First-principles data

We ran DFT (LDA) on a (100) surface slab of Ni4Fe (about 7 Å thick ({211} on the underlying cubic axes), with Pt for the outermost Ni) and found that its work function is 5.63 eV.